Relaxed structures from a DFT study of In on Cd's site at the Cd core of the 30° Shockley partial in CdTe (F-43m)

They can include metastable forms and reference structures, such as a clean host or a free molecule. Learned potentials proposed many of the starting structures, and made any amorphous part.

The defect in the dipole's cell (Cd287InTe288, charge +1), relaxed in r2SCAN:
576
Lattice="24.8616 -22.7179 1.0841 23.4425 22.7179 -1.3517 0 0 18.5481" pbc="T T T"
Cd 33.169 11.831 -0.651
Cd 17.092 11.791 -0.562
Te 27.874 7.08 -0.471
Cd 22.48 8.005 -0.467
Cd 30.541 8.037 -0.544
Te 22.472 10.848 -0.49
Te 30.506 10.869 -0.546
Cd 25.15 11.801 -0.487
Te 17.128 14.643 -0.547
Cd 19.819 15.577 -0.454
Cd 27.846 15.602 -0.485
Te 25.172 14.642 -0.445
Te 27.903 18.442 -0.384
Te 19.896 18.422 -0.346
Cd 22.584 19.39 -0.331
Te 36.643 -4.145 0.141
Cd 31.082 -3.329 0.066
Cd 36.605 -7.016 0.289
Cd 14.976 -3.342 0.33
Te 17.76 -8.042 0.352
In 37.246 0.755 0.42
Cd 12.398 -7.16 0.626
Cd 39.369 -3.334 0.629
Te 12.361 -4.346 0.74
Te 9.717 -8.063 0.762
Cd 7.133 -3.311 0.897
Te 47.647 -0.486 0.916
Cd 44.983 0.471 0.979
Te 7.281 -0.468 1.07
Te 39.741 -0.528 1.148
Cd 4.627 0.515 1.118
Te 4.891 3.343 1.346
Cd 39.925 4.333 1.332
Cd 7.592 4.286 1.37
Te 7.661 7.129 1.445
Te 39.927 7.149 1.426
Cd 10.367 8.03 1.541
Te 13.123 3.212 1.633
Te 37.271 3.403 1.644
Cd 34.526 8.112 1.64
Cd 13.067 11.84 1.617
Te 15.761 7.08 1.712
Te 34.523 10.929 1.664
Cd 15.772 4.233 1.772
Cd 31.961 4.256 1.788
Te 31.89 7.091 1.768
Cd 18.449 8.009 1.801
Cd 26.517 8.022 1.842
Te 18.445 10.857 1.764
Te 26.493 10.861 1.83
Cd 21.13 11.795 1.826
Cd 29.166 11.815 1.778
Te 29.172 14.651 1.828
Te 21.234 3.299 1.902
Te 29.305 3.298 1.929
Cd 23.913 4.237 1.935
Te 23.842 7.075 1.857
Te 21.162 14.64 1.863
Cd 23.844 15.595 1.878
Cd 26.596 19.413 1.947
Te 35.025 -0.388 2.041
Te 23.917 18.438 1.979
Te 18.749 -0.488 2.091
Te 26.824 -0.488 2.143
Cd 13.638 0.395 2.127
Cd 21.421 0.467 2.089
Cd 29.481 0.47 2.121
Cd 27.039 -3.32 2.336
Te 24.363 -4.253 2.351
Te 32.517 -4.218 2.388
Cd 18.989 -3.311 2.402
Cd 35.194 -3.227 2.394
Te 21.727 -19.412 2.55
Cd 24.404 -18.441 2.472
Te 24.48 -15.603 2.547
Cd 27.161 -14.646 2.514
Te 27.185 -11.804 2.521
Cd 29.868 -10.857 2.531
Te 21.776 -8.031 2.534
Te 29.863 -8.01 2.47
Cd 24.45 -7.09 2.467
Cd 32.551 -7.074 2.518
Cd 19.162 -14.635 2.644
Te 35.247 -11.832 2.603
Cd 21.816 -10.865 2.573
Te 37.945 -8.013 2.624
Te 16.352 -4.295 2.611
Te 19.142 -11.808 2.682
Cd 16.414 -7.12 2.678
Cd 13.769 -10.895 2.865
Te 13.755 -8.075 2.925
Cd 40.651 -7.143 2.861
Te 40.716 -4.291 2.957
Cd 8.399 -7.106 3.091
Cd 11.09 -3.29 3.076
Cd 43.418 -3.35 3.059
Te 8.429 -4.276 3.201
Te 11.161 -0.47 3.267
Te 43.669 -0.51 3.306
Cd 41.061 0.545 3.436
Cd 8.556 0.577 3.384
Te 3.358 -0.464 3.465
Cd 0.687 0.485 3.51
Te 8.953 3.374 3.693
Te 41.202 3.355 3.667
Cd 38.589 8.082 3.753
Cd 11.705 4.253 3.86
Cd 35.875 4.367 3.934
Te 11.7 7.097 3.884
Te 35.904 7.177 3.93
Cd 14.398 8.013 4.023
Te 14.406 10.873 3.951
Cd 33.169 11.847 3.989
Te 17.208 3.314 4.107
Te 33.278 3.325 4.147
Te 19.812 7.094 4.134
Cd 30.536 8.036 4.084
Te 22.477 10.864 4.149
Te 30.51 10.87 4.088
Cd 17.098 11.789 4.084
Te 17.133 14.641 4.101
Cd 27.943 4.25 4.233
Cd 19.885 4.258 4.212
Te 27.869 7.083 4.162
Cd 22.496 8.024 4.173
Cd 25.156 11.812 4.15
Te 25.176 14.652 4.194
Cd 19.823 15.574 4.185
Cd 27.852 15.613 4.153
Cd 33.526 0.51 4.312
Te 25.276 3.298 4.263
Te 19.896 18.421 4.291
Te 27.912 18.454 4.257
Cd 22.586 19.382 4.307
Te 22.78 -0.477 4.43
Te 30.886 -0.488 4.424
Cd 25.45 0.466 4.434
Te 14.93 -0.499 4.548
Cd 17.547 0.514 4.457
Te 20.335 -4.254 4.728
Te 28.422 -4.245 4.663
Cd 23.001 -3.306 4.658
Cd 31.109 -3.322 4.688
Te 25.735 -19.395 4.786
Cd 28.421 -18.432 4.76
Te 28.502 -15.591 4.829
Cd 25.837 -10.863 4.837
Te 25.81 -8.023 4.786
Te 33.921 -8.012 4.847
Cd 20.423 -7.089 4.849
Cd 28.491 -7.087 4.78
Te 36.62 -4.158 4.772
Cd 20.444 -18.431 4.884
Cd 23.155 -14.644 4.87
Cd 31.194 -14.649 4.857
Te 23.158 -11.807 4.889
Te 31.22 -11.8 4.852
Cd 33.915 -10.875 4.922
Cd 36.601 -7.032 4.921
Cd 15.025 -3.302 4.927
Te 20.479 -15.598 4.957
Cd 17.796 -10.873 5.008
Te 17.759 -8.044 4.996
Te 15.123 -11.814 5.171
Cd 12.413 -7.138 5.251
Te 12.409 -4.317 5.34
Cd 39.331 -3.373 5.263
Te 9.73 -8.046 5.399
Cd 7.142 -3.291 5.532
Te 47.648 -0.494 5.551
Cd 44.997 0.475 5.629
Te 39.64 -0.514 5.687
Cd 12.469 0.4 5.682
Te 7.374 -0.453 5.754
Cd 4.699 0.501 5.801
Te 4.906 3.338 5.991
Cd 7.608 4.279 6.022
Cd 39.959 4.371 6.004
Te 7.668 7.123 6.099
Te 39.929 7.178 6.073
Cd 37.245 0.756 6.164
Te 13.018 3.209 6.167
Cd 10.38 8.008 6.228
Te 37.255 3.511 6.268
Te 15.731 7.011 6.347
Cd 34.54 8.095 6.252
Te 34.528 10.915 6.29
Cd 13.063 11.844 6.256
Cd 15.731 4.133 6.38
Te 31.889 7.107 6.403
Cd 18.411 7.978 6.443
Te 18.434 10.833 6.408
Cd 29.169 11.821 6.409
Te 21.245 3.303 6.545
Cd 31.926 4.281 6.456
Te 23.848 7.082 6.495
Cd 26.521 8.03 6.48
Te 26.497 10.866 6.466
Cd 21.118 11.78 6.468
Te 21.155 14.628 6.504
Te 29.179 14.657 6.462
Cd 23.836 15.584 6.519
Te 29.287 3.294 6.56
Cd 23.92 4.246 6.572
Te 23.907 18.428 6.621
Cd 26.585 19.399 6.586
Te 34.847 -0.491 6.701
Cd 29.5 0.465 6.718
Te 18.818 -0.495 6.793
Te 26.832 -0.483 6.753
Cd 21.473 0.477 6.761
Te 24.367 -4.249 6.978
Te 32.495 -4.239 7.032
Cd 18.984 -3.331 7.048
Cd 27.044 -3.314 6.968
Cd 24.413 -18.438 7.112
Cd 27.159 -14.644 7.146
Te 29.853 -8.017 7.106
Cd 24.453 -7.086 7.101
Cd 35.196 -3.343 7.069
Te 21.736 -19.41 7.197
Te 24.479 -15.6 7.183
Te 27.18 -11.803 7.157
Cd 21.822 -10.856 7.21
Cd 29.864 -10.863 7.164
Te 21.778 -8.023 7.168
Cd 32.541 -7.093 7.153
Cd 19.174 -14.625 7.285
Te 19.146 -11.8 7.32
Te 35.249 -11.845 7.254
Te 37.944 -8.009 7.261
Cd 16.409 -7.099 7.315
Te 16.335 -4.276 7.257
Cd 13.768 -10.885 7.497
Cd 40.647 -7.128 7.498
Te 13.749 -8.064 7.56
Te 40.705 -4.269 7.592
Cd 8.405 -7.095 7.728
Cd 11.127 -3.34 7.68
Cd 43.419 -3.349 7.693
Te 8.445 -4.264 7.835
Te 43.628 -0.504 7.931
Cd 41.001 0.51 8.016
Te 11.397 -0.556 8.055
Te 3.315 -0.475 8.081
Cd 0.655 0.49 8.148
Cd 8.713 0.505 8.105
Te 8.973 3.322 8.343
Te 41.192 3.325 8.314
Cd 38.583 8.096 8.404
Cd 11.737 4.102 8.531
Te 11.719 6.992 8.54
Cd 35.851 4.399 8.594
Te 35.893 7.202 8.574
Cd 14.387 7.998 8.648
Te 14.402 10.86 8.582
Cd 33.17 11.83 8.616
Te 17.149 3.28 8.747
Cd 30.531 8.046 8.723
Te 30.504 10.875 8.725
Cd 17.09 11.796 8.717
Te 17.124 14.65 8.738
Te 33.265 3.326 8.788
Cd 19.845 4.215 8.843
Te 19.798 7.06 8.765
Te 27.869 7.084 8.798
Cd 22.481 8.003 8.809
Te 22.473 10.846 8.785
Cd 25.152 11.798 8.789
Te 25.174 14.64 8.83
Cd 19.817 15.579 8.821
Cd 27.849 15.599 8.79
Te 25.274 3.297 8.899
Cd 27.935 4.252 8.87
Te 19.889 18.427 8.929
Te 27.906 18.44 8.89
Cd 22.581 19.389 8.945
Te 14.676 -0.596 9.031
Cd 17.358 0.459 9.027
Cd 33.456 0.513 8.999
Te 22.816 -0.485 9.081
Te 30.832 -0.5 9.064
Cd 25.478 0.468 9.061
Te 28.409 -4.253 9.299
Cd 23.012 -3.317 9.292
Cd 31.096 -3.332 9.337
Te 25.731 -19.394 9.427
Cd 28.417 -18.429 9.39
Te 25.803 -8.027 9.424
Cd 28.485 -7.095 9.42
Te 20.346 -4.259 9.368
Te 36.623 -4.175 9.441
Cd 20.434 -18.438 9.525
Te 28.493 -15.589 9.464
Cd 23.152 -14.65 9.509
Cd 31.178 -14.638 9.488
Te 23.154 -11.812 9.526
Te 31.215 -11.793 9.488
Cd 25.833 -10.868 9.477
Te 33.915 -8.005 9.487
Cd 20.425 -7.092 9.489
Te 20.473 -15.605 9.598
Cd 17.796 -10.87 9.644
Cd 33.907 -10.861 9.553
Te 17.759 -8.043 9.626
Cd 36.603 -7.051 9.569
Cd 14.976 -3.342 9.604
Te 15.119 -11.803 9.807
Cd 12.399 -7.161 9.899
Cd 39.334 -3.358 9.914
Te 9.718 -8.064 10.033
Te 12.361 -4.348 10.013
Cd 7.136 -3.312 10.172
Te 47.625 -0.485 10.195
Te 7.286 -0.469 10.345
Te 39.606 -0.498 10.318
Cd 44.958 0.47 10.271
Cd 4.634 0.514 10.396
Te 4.894 3.342 10.622
Cd 7.594 4.285 10.644
Cd 39.946 4.357 10.653
Te 7.661 7.127 10.718
Te 39.921 7.168 10.713
Cd 10.367 8.027 10.814
Cd 37.212 0.757 10.875
Te 13.124 3.212 10.907
Te 37.237 3.513 10.905
Cd 34.528 8.111 10.903
Te 34.523 10.927 10.93
Cd 13.069 11.832 10.893
Cd 15.773 4.233 11.047
Te 15.761 7.08 10.986
Te 31.881 7.114 11.04
Te 18.446 10.858 11.039
Cd 31.908 4.29 11.101
Te 23.844 7.072 11.132
Cd 18.449 8.009 11.077
Cd 26.519 8.019 11.121
Te 26.495 10.858 11.105
Cd 21.131 11.794 11.1
Cd 29.167 11.813 11.055
Te 21.164 14.639 11.135
Te 29.174 14.649 11.103
Te 21.236 3.297 11.176
Te 29.274 3.295 11.195
Cd 23.916 4.233 11.212
Cd 23.845 15.594 11.152
Cd 26.598 19.411 11.22
Te 34.813 -0.508 11.332
Te 23.919 18.436 11.251
Te 18.75 -0.488 11.364
Te 26.799 -0.496 11.397
Cd 13.64 0.396 11.404
Cd 21.423 0.465 11.361
Cd 29.45 0.466 11.356
Te 24.358 -4.257 11.622
Cd 27.034 -3.325 11.608
Te 29.847 -8.024 11.746
Cd 24.447 -7.093 11.74
Te 32.483 -4.248 11.677
Cd 35.183 -3.357 11.735
Cd 18.989 -3.312 11.675
Te 21.726 -19.415 11.838
Cd 24.406 -18.443 11.754
Te 24.475 -15.605 11.823
Cd 27.158 -14.652 11.789
Te 27.178 -11.81 11.796
Cd 21.816 -10.865 11.848
Cd 29.862 -10.87 11.807
Te 21.773 -8.031 11.807
Cd 32.536 -7.103 11.801
Cd 19.163 -14.628 11.925
Te 35.247 -11.834 11.876
Te 37.946 -8.022 11.905
Te 16.351 -4.295 11.885
Te 19.139 -11.803 11.957
Cd 16.414 -7.12 11.953
Cd 13.77 -10.897 12.144
Cd 40.641 -7.116 12.14
Te 13.755 -8.076 12.199
Te 40.689 -4.258 12.247
Cd 43.403 -3.346 12.331
Cd 8.401 -7.109 12.364
Cd 11.091 -3.292 12.351
Te 8.431 -4.278 12.476
Te 11.163 -0.472 12.544
Te 43.577 -0.501 12.567
Te 3.356 -0.466 12.737
Cd 40.936 0.503 12.708
Cd 8.56 0.577 12.659
Cd 0.686 0.482 12.78
Te 41.173 3.322 12.964
Te 8.955 3.374 12.967
Cd 11.707 4.252 13.134
Cd 38.581 8.082 13.055
Cd 35.838 4.399 13.243
Te 11.701 7.096 13.158
Te 35.886 7.205 13.21
Te 14.407 10.872 13.229
Cd 14.398 8.012 13.298
Cd 33.172 11.844 13.261
Te 17.21 3.314 13.381
Te 33.245 3.334 13.417
Te 19.815 7.091 13.408
Te 27.871 7.078 13.439
Cd 22.499 8.022 13.449
Cd 30.536 8.035 13.376
Te 22.479 10.862 13.422
Te 30.511 10.869 13.367
Cd 17.096 11.796 13.354
Cd 25.158 11.81 13.426
Te 17.131 14.648 13.368
Cd 27.853 15.611 13.428
Te 25.278 3.294 13.541
Cd 27.946 4.243 13.525
Cd 19.889 4.256 13.488
Te 25.178 14.65 13.468
Cd 19.823 15.577 13.454
Te 27.914 18.452 13.531
Cd 33.39 0.523 13.59
Te 19.896 18.422 13.553
Cd 22.584 19.385 13.575
Te 22.779 -0.48 13.703
Te 30.777 -0.509 13.685
Cd 17.552 0.513 13.733
Cd 25.45 0.462 13.707
Te 14.933 -0.498 13.825
Te 28.398 -4.261 13.938
Cd 22.999 -3.309 13.931
Cd 28.421 -18.435 14.035
Te 20.333 -4.256 14.001
Cd 31.082 -3.333 13.981
Te 25.736 -19.399 14.063
Te 28.5 -15.595 14.104
Cd 23.141 -14.654 14.145
Cd 31.192 -14.655 14.131
Te 31.217 -11.808 14.127
Cd 25.827 -10.874 14.112
Te 25.797 -8.034 14.061
Te 33.917 -8.025 14.126
Cd 20.422 -7.091 14.125
Cd 28.476 -7.101 14.057
Te 36.633 -4.181 14.081
Cd 20.411 -18.444 14.162
Te 20.465 -15.61 14.235
Te 23.149 -11.817 14.163
Cd 33.914 -10.885 14.198
Cd 36.6 -7.05 14.206
Cd 15.027 -3.301 14.202
Cd 17.794 -10.873 14.287
Te 17.757 -8.045 14.271
Te 15.12 -11.813 14.451
Cd 12.414 -7.138 14.526
Te 12.411 -4.317 14.615
Cd 39.332 -3.269 14.564
Te 9.731 -8.049 14.672
Cd 7.143 -3.293 14.806
Te 47.627 -0.49 14.808
Cd 44.967 0.472 14.868
Te 7.375 -0.455 15.027
Te 39.474 -0.438 14.983
Cd 12.47 0.4 14.958
Cd 4.701 0.5 15.073
Te 4.907 3.336 15.265
Cd 7.609 4.278 15.297
Cd 39.886 4.324 15.309
Te 13.019 3.209 15.441
Te 7.668 7.121 15.374
Te 39.922 7.145 15.355
Te 37.198 3.488 15.523
Cd 10.379 8.006 15.503
Cd 34.529 8.104 15.543
Cd 13.063 11.842 15.535
Te 15.732 7.01 15.621
Te 34.524 10.924 15.568
Cd 15.732 4.132 15.654
Te 31.89 7.089 15.686
Cd 18.411 7.978 15.715
Te 18.434 10.832 15.676
Te 26.499 10.863 15.741
Cd 21.118 11.781 15.739
Cd 29.171 11.82 15.689
Te 29.179 14.656 15.738
Te 21.249 3.302 15.822
Te 29.301 3.293 15.846
Cd 31.959 4.256 15.789
Te 23.851 7.08 15.771
Cd 26.526 8.025 15.759
Te 21.155 14.629 15.774
Cd 23.835 15.587 15.79
Te 34.669 -0.545 15.891
Cd 23.925 4.243 15.853
Te 23.905 18.43 15.889
Cd 26.583 19.4 15.857
Te 26.811 -0.489 16.036
Cd 21.481 0.475 16.04
Cd 29.475 0.463 16.017
Te 18.823 -0.494 16.068
Cd 27.032 -3.319 16.246
Cd 37.144 0.741 16.177
Te 24.356 -4.256 16.253
Te 32.46 -4.273 16.312
Cd 18.986 -3.331 16.323
Cd 35.147 -3.333 16.335
Cd 24.398 -18.444 16.383
Cd 27.151 -14.653 16.42
Te 27.171 -11.813 16.432
Cd 29.855 -10.878 16.438
Te 21.771 -8.031 16.443
Te 29.836 -8.035 16.381
Cd 24.446 -7.093 16.377
Cd 32.523 -7.118 16.429
Te 21.721 -19.416 16.467
Te 24.471 -15.607 16.456
Te 35.249 -11.848 16.53
Cd 21.815 -10.865 16.486
Te 37.948 -8.014 16.544
Te 16.337 -4.275 16.532
Cd 19.156 -14.638 16.565
Te 19.141 -11.811 16.595
Cd 16.409 -7.098 16.59
Cd 13.767 -10.883 16.776
Te 13.749 -8.061 16.836
Cd 40.647 -7.117 16.765
Te 40.718 -4.264 16.853
Cd 8.407 -7.099 17.002
Cd 11.126 -3.341 16.954
Cd 43.431 -3.349 16.964
Te 8.445 -4.266 17.109
Te 43.661 -0.513 17.19
Te 11.395 -0.557 17.33
Te 3.311 -0.474 17.348
Cd 40.992 0.383 17.288
Cd 0.649 0.489 17.403
Cd 8.711 0.504 17.38
Te 41.176 3.246 17.575
Te 8.973 3.321 17.618
Cd 38.58 8.096 17.675
Cd 11.737 4.102 17.805
Te 11.719 6.991 17.815
Cd 35.941 4.424 17.901
Te 35.888 7.226 17.861
Cd 14.386 7.997 17.923
Te 14.403 10.858 17.86
Te 17.149 3.279 18.021
Te 19.797 7.061 18.037
Te 33.343 3.275 18.067
Cd 19.844 4.216 18.116
Te 25.284 3.297 18.18
Cd 27.949 4.245 18.156
Te 14.677 -0.596 18.302
Cd 33.466 0.416 18.292
Cd 17.359 0.459 18.301
Te 22.822 -0.484 18.364
Te 30.807 -0.502 18.36
Cd 25.486 0.468 18.356
Te 20.346 -4.259 18.644
Te 28.398 -4.261 18.575
Cd 23.012 -3.316 18.57
Te 25.729 -19.395 18.694
Cd 28.414 -18.43 18.662
Te 28.493 -15.59 18.737
Te 25.798 -8.033 18.699
Cd 28.479 -7.101 18.696
Cd 20.389 -18.462 18.792
Cd 23.142 -14.661 18.783
Cd 31.178 -14.636 18.763
Te 23.149 -11.822 18.8
Te 31.217 -11.791 18.763
Cd 25.827 -10.874 18.752
Cd 33.91 -10.856 18.828
Te 33.924 -8 18.759
Cd 20.426 -7.092 18.765
Te 20.467 -15.624 18.869
Cd 17.798 -10.869 18.919
Te 15.123 -11.801 19.081
